DFT results

Compound & Space group & System & Theory & H-induced change in net cell magnetic moment (one atom added) [μB] \\
\hline
tetragonal Sr$_{2}$ZrGeO$_{6}$ & I4/m & H$_\text{i}$ center & SCAN & 1 \\
trigonal BiIn$_{2}$Te$_{3}$ & P-3m1 & H$_\text{i}$ center & r²SCAN+rVV10 & 0.00 \\
inverse Heusler Fe$_{2}$CoSi & F-43m & H$_\text{i}$ center & r2SCAN & 0.88 \\
cubic Pb$_{3}$BiTe$_{4}$ & Pm-3m & H$_\text{i}$ center & r²SCAN+rVV10 & 0.00 \\
orthorhombic YAlSi & Cmcm & H$_\text{i}$ center & r2SCAN & 0.00 \\
orthorhombic NiP$_{2}$ & Pnnm & H$_\text{i}$ center & r2SCAN & 0.00 \\
MgZnSiO4 & Imma & interstitial H & r2SCAN & 0.96 \\
hexagonal LiGdSn & P6$_{3}$mc & H$_\text{i}$ center & r2SCAN & 0.34 \\